Calculated properties

reaction SiH2Cl2* → SiHCl2* + H* on Ni-terminated δ-Ni2Si(100) (axes b < a < c) precovered with 2.9 CH2CHCH2 per nm², 1.05 nm² surface supercell by r2SCAN+rVV10//rev-vdW-DF2 (remark: not checked against measurements; the layer rearranges into a higher form than its reference, and a lower one may exist) -> reaction energy (each species adsorbed separately) 0.01 eV
Ta2Si (space group I4/mcm), suspended (110)-oriented film, 0.73 nm in thickness,, 7 atomic planes, Ta termination top and bottom, bulk-truncated d12(Ta–Si) = 0.75 Å, 300 K, I ∥ [001] by PBEsol on rescaled r2SCAN geometries (remark: not checked against measurements) -> ballistic conductance per width 5.70 G₀/nm, ballistic conductance per cross-sectional area 0.610 ×10¹⁵ S/m², ratio to the bulk's ballistic conductance per area 1.22, ratio to the bulk's conductivity (at the same constant relaxation time) 1.17
NiF2(110) surface, reaction Ni(py)2* + 2 F* → Ni vacancy + NiF2(py)2(g) (py = pyridine) at a top Ni atom (originally bonded to 5 F), surface unit cell of 1.20 nm² by HSE06-D3(BJ)//r2SCAN+rVV10 (remark: not checked against measurements; a state may be metastable; a structure isn't fully relaxed; another spin state is close in energy) -> desorption energy of the etch product 4.85 eV
SiI3N(C(CH3)(NCH(CH3)2))(CH(CH3)2)* → SiI2N(C(CH3)(NCH(CH3)2))(CH(CH3)2)* + I* on the Co/Si-terminated CoSi2(110) surface by rev-vdW-DF2 (remark: not checked against measurements; a lower, chelated state may have been missed) -> reaction energy (each species adsorbed separately) -2.02 eV
Si(100)(2×1) with two Cl atoms per dimer (one on each Si), etch step (*Si)2(*SiCl)Si• + Cl2(g) → (*Si)2(*SiCl)SiCl + Cl(g) (the dangling bond taking Cl from Cl2), 1.18 nm² supercell by r2SCAN+rVV10 -> zero-point correction to the activation barrier (from the adsorbed state) -0.02 eV
As2Se3 (space group C2/m), Bi replacing Se, 4i site, CN = 3 (As), d_avg = 2.58 Å, each μ equal to that of the pure element by r2SCAN+rVV10 with HSE06 band edges (remark: not checked against measurements) -> formation energy with Fermi level in mid gap 0.95 eV, most stable charge with Fermi level in mid gap -1 e
Mo (space group Im-3m), substitutional Al-P pair (both on Mo sites), 108-site cell, d = 2.90 Å (sites 2.73 Å apart), no host neighbours in common by DFT (r2SCAN) -> shortest P-Mo distance 2.59 Å, displacement of P off the lattice site 0.15 Å
hydroxylated (-111) face of monoclinic-phase HfO2 bearing 2.3 terminal and 2.3 bridging OH groups per square nanometer, F atom (bonded to C, and to Hf of the surface) of intact adsorbed CH2F2, 0.76 nm⁻² coverage by PBEsol ΔSCF on r2SCAN+rVV10 geometries (remark: not checked against measurements) -> core-level F 1s binding-energy shift (relative to F bonded to C in gaseous CH2F2) -0.82 eV
MoP (space group P-6m2), suspended (0001)-oriented film, 1.11 nm in thickness,, 7-atomic-layer slab, Mo termination on both surfaces, ordered Cl overlayer adsorbed on the upper one at a coverage of 5.5 atoms/nm², 300 K, current ∥ [11-20] by RPBE on rescaled r2SCAN geometries (remark: not checked against measurements; the adsorbed atoms are so close that they probably repel and overlap) -> ballistic conductance per width (Fermi level shifted by -0.2 eV) 9.46 G₀/nm, ballistic conductance per width (Fermi level shifted by -0.1 eV) 9.13 G₀/nm, ballistic conductance per width (Fermi level shifted by +0.1 eV) 7.04 G₀/nm, ballistic conductance per width (Fermi level shifted by +0.2 eV) 7.06 G₀/nm
amorphous InGaZnO_x (In/Ga/Zn molar ratio 1/1/2), O atom (bonded to 3 In and 1 Ga at 1.89 to 2.39 Å), undefected host, quenched structure no. 7 by r2SCAN with semicore states (remark: such values missed their lab check; a learned potential made the glass) -> quadrupole coupling C_Q of ¹⁷O 2.12 MHz
monolayer MoS2 capped with amorphous Al2O3, Mo atom (bonded to 5 S at 2.36 to 2.38 Å; 2.3 Å from the defect's centre; 3.0 Å into the monolayer MoS2 from the other interface) at an S vacancy (charge -1; spin moment 1 μB; 1.6 Å into the monolayer MoS2 from the interface) in a stack by PBEsol ΔSCF on HSE06+D3(BJ) geometries (remark: atoms' shifts narrowly missed their lab check; one small model of the interface; the mean of any spin-split line; includes a move of the unpaired electrons, which photoemission may not show) -> core-level Mo 3d binding-energy shift (relative to the same atom without the defect) -0.76 eV
adsorbate-free α-quartz SiO2(0001) slab capped by siloxane linkages, reaction ZrCp(NMe2)3 → Zr(C5H5)(NMe2)2* + NMe2* (dissociative adsorption), 1.44 nm² surface cell by HSE06-D3(BJ)//r2SCAN+rVV10 (remark: not checked against measurements) -> adsorption energy before reaction (negative if bound) -0.84 eV
2H-MoS2, O replacing S, 2H polytype, at the measured lattice, charge 0, C3v symmetry, local vibrational mode: the 3rd highest of 3, mostly of atoms other than the defect's O, in a phonon gap by hybrid DFT (HSE06) (remark: its lab check passed, but had no case like this) -> harmonic wavenumber 256 cm-1
antipolar orthorhombic Pbca Hf0.5Zr0.5O2 with an yttrium cation fraction of 12.5% and a compensating oxygen-vacancy concentration of 3.12% of O sites, film constrained in plane to the (001) net of the polar phase, biaxially strained by +2%, own lowest-energy orientation, alloy modeled by one Hf14Zr14Y4O62 SQS by r2SCAN+rVV10 (remark: not checked against measurements) -> shortest edge of the pseudocubic cell 4.998 Å, middle edge of the pseudocubic cell 5.181 Å, longest edge of the pseudocubic cell 5.360 Å
amorphous InGaZnO4 with 6.9 OH/nm², band of the Ga-O stretch of OH bonded to Ga (the lower in wavenumber of 2 such; one mode per cell) at the reacting site before the step O-H* + SiMe3(NMe2) → O-SiMe3* + HNMe2, 1.2 nm² supercell by r2SCAN+rVV10 (remark: such values missed their lab check in r2SCAN+rVV10; one small patch, and a learned potential made the glass) -> harmonic wavenumber 627 cm-1
added oxygen atom in amorphous TiB2, one simulation cell, top saddle of the lowest-energy percolating diffusion path, with B at 1.45 Å and Ti at 1.95, 2.06, 2.43 Å, ZPE neglected by DFT (r2SCAN) (remark: not checked against measurements; the glass itself settled at a site, which makes this unsure; the glass itself settled at a saddle, which makes this unsure; a most stable site has a host atom moved to another place, and a lower one may have been missed; an unconverged hop may be higher; a lower path may have been missed; for H in metallic glasses such barriers are mostly above the measured ones; a learned potential made the glass) -> activation energy of diffusion 4.79 eV
bare Cu(100) substrate, ordered monolayer of the alcohol C8H18O (R-OH → RO* + ½ H2, R = octyl), grafting density 5.26 molecules/nm², 2 per simulation cell by rev-vdW-DF2 (remark: not checked against measurements) -> reaction energy per molecule (from the uncoated surface and the gas, negative if favourable) -1.03 eV, reaction energy per area (from the uncoated surface and the gas, negative if favourable) -5.4 eV/nm², work function of the uncoated surface 4.81 eV
reaction Ir(EtCp)(chd)* → Ir(cyclo[C(CHCH3)CHCHCHCH])(chd)* + H* on Ir(211) precovered with 7.7 O per nm², 1.82 nm² cell, chd: 1,3-cyclohexadiene by rev-vdW-DF2 (remark: DFT didn't follow the whole path) -> zero-point correction to the forward barrier -0.06 eV
gas-phase dissociative electron attachment e⁻ + FeCpEt(CO)2 → FeCp(CO)2 + C2H5⁻ by PBE0-D3(BJ)//ωB97X-D3(BJ) (remark: not checked against measurements) -> thermochemical threshold energy at 0 K 1.91 eV
hexagonal La2O3 (space group P-3m1), Bi on La's site, charge -2, atom: Bi with 4 O at 2.34 to 2.48 Å, part of the defect by PBEsol ΔSCF on r2SCAN geometries (remark: such values missed their lab check, which had only other elements; metastable, as the same atoms form a lower defect; the frozen core may make Bi's shifts too large) -> core-level Bi 4f binding-energy shift (relative to Bi on La's site at charge 0) -1.51 eV
rearranged form of bare monoclinic ZrO2(001), after adsorbing 8.4 HF per nm², removal of one surface atom as H2O(g), 1.07 nm² cell by RPBE//r2SCAN+rVV10 (remark: not checked against measurements; a rebuilt layer, which a real surface needn't reach; an upper bound) -> removal energy (at the easiest site found, with any ligands taken from the surface) -0.06 eV
reaction Al(iPr-amd)I2* → AlI2* + iPr-amd* on Al/Cu-terminated θ-CuAl2(101), iPr-amd: N,N'-diisopropylacetamidinate by harmonic transition-state theory on optB88-vdW//rev-vdW-DF2 (remark: the same calculation in rev-vdW-DF2 missed its lab check on barriers) -> log10 of the forward rate constant in s⁻¹ (200 °C) 10.1, log10 of the forward rate constant in s⁻¹ (300 °C) 10.6, log10 of the forward rate constant in s⁻¹ (400 °C) 11.0, log10 of the backward rate constant in s⁻¹ (300 °C, per site at unit coverages) 10.7, log10 of the reaction probability per collision from the gas (300 °C) 0.0
amorphous In-Ga-Zn oxide (In:Ga:Zn = 1:4:1), In atom (bonded to 6 O; 3.53 Å from the defect) at an O vacancy (charge +2; the missing O was bonded to 3 In and 1 Ga; nearest metals In at 2.4 Å, In at 2.5 Å, In at 2.5 Å, Ga at 2.5 Å and Ga at 3.2 Å) by DFT (r2SCAN) (remark: such values missed their lab check, which had only other elements; a learned potential made the glass; includes a lasting rearrangement of the glass; the sign means little, as η is near 1) -> quadrupole coupling C_Q of ¹¹⁵In 207 MHz, field-gradient asymmetry η 0.97
Al(CH3)3* → Al(CH3)2* + CH3* on Ru(0001) precovered with 11.8 F atoms/nm², 1.02 nm² surface supercell by harmonic transition-state theory on RPBE//rev-vdW-DF2 (remark: any barrier to entering the layer is left out; no saddle, as the path falls straight to the products; may be too fast, as any rise to the separated fragments isn't counted) -> log10 of the reaction probability per collision from the gas (300 °C, if the layer doesn't block it) -10.7
rutile (TiO2), Al–F complex (Al_Ti–F_O), charge -1, spin 1/2, about C1 symmetry, nucleus: O with 3 Ti at 1.88 to 2.03 Å, 2.03 Å from the atom with the most spin, mean of 2 alike by hybrid DFT (HSE06) -> principal ¹⁷O hyperfine value (smallest in size) 0.70 MHz, principal ¹⁷O hyperfine value (middle in size) 7.82 MHz, principal ¹⁷O hyperfine value (largest in size) 9.27 MHz, core-polarization part of the isotropic ¹⁷O hyperfine coupling -1.11 MHz
hafnon (HfSiO4), Al–P complex (Al_Si–P_Si), charge +1, spin 1/2, about Cs symmetry, nucleus: O with 1 Al at 1.81 Å and 2 Hf at 2.20 to 2.33 Å, with the most spin by r2SCAN on HSE06 geometries -> quadrupole coupling eQVzz/h of ¹⁷O -11.3 MHz, net spin on the atom (in its Voronoi cell) 0.684 electrons
GeSe (amorphous), one H2 molecule, static, min.-energy site, 1 cell, d(center–nearest atom) = 3.42 Å in pristine glass, min. contact d(H···Se) = 3.21 Å by r2SCAN+rVV10 (remark: a learned potential made the glass) -> Bader charge of the molecule -0.02 e, bond length in the molecule 0.748 Å, largest displacement of an atom of the glass 0.04 Å, strain energy of the glass 0.00 eV
aqueous Y-O scission with OH⁻ as the etching species (Y(OH)F(H2O)-OY(OH)2(H2O) cluster for Y2O3), explicit solvation by 3 extra waters, 1 molar etchant, hydrolytic mechanism by ωB97M-V/C-PCM//B3LYP-D4 (remark: this method missed its lab check; the change with temperature is unreliable; the metal has fewer neighbors than in many solids, so may react far more easily than its film; the metal may hold too few waters; ωB97M-V's barriers on metals are below measured ones; forms with a further bridge, which can be much lower, were left out) -> log10 of the Eyring rate per bond in s⁻¹ (80 °C, 1 mol/L of etchant) 8.2
hydroxylated rutile SnO2(110) with 4.7 terminal and 4.7 bridging OH per nm², 2.3 OH per nm² of which were then replaced by Br, reaction OH(surface) + HBr(g) → Br(surface) + H2O(g), surface unit cell of 1.29 nm² by RPBE//r2SCAN+rVV10 (remark: not checked against measurements; sensitive to the slab's thickness) -> mean reaction energy (from zero up to this coverage) -0.31 eV, mean reaction energy (from 0.8 per nm² up to this coverage) -0.29 eV
a parallel bilayer of WSi2N4 in AbBcBbA BcCaCcB stacking, under a vertical pressure of 1 GPa, sites lettered from the bottom, anions in capitals by HSE06 on r2SCAN+rVV10 geometries (remark: not checked against measurements) -> valence band maximum relative to the vacuum above (at Γ) -5.365 eV, share of the valence band maximum on layer 1 from the bottom 94 %, share of the valence band maximum on layer 2 from the bottom 6 %, conduction band minimum relative to the vacuum above (at K) -2.816 eV, share of the conduction band minimum on layer 1 from the bottom 0.00 %, share of the conduction band minimum on layer 2 from the bottom 100 %
layered hexagonal AlN co-doped with 37.5 cat% Mg and 12.5 cat% W, held flat, fully relaxed, single Al24Mg18W6N48 SQS by DFT (LDA) (remark: not checked against measurements) -> lattice constant a 3.400 Å, lattice constant c 4.228 Å
clean GaP(001) (2×4) surface reconstructed with mixed dimers, reaction AsH2C(CH3)3(g) → AsHC(CH3)3* + H* (dissociative adsorption; AsHC(CH3)3 goes to the Ga atom and H to the P atom) at the two atoms of one dimer (bare Ga and bare P), 2.36 nm² surface cell by r2SCAN+rVV10 (remark: charges from the smooth valence density) -> total Bader charge of the atoms that came from the gas (at the transition state) 0.02 e, total Bader charge of the atoms that came from the gas (with the products adsorbed) -0.66 e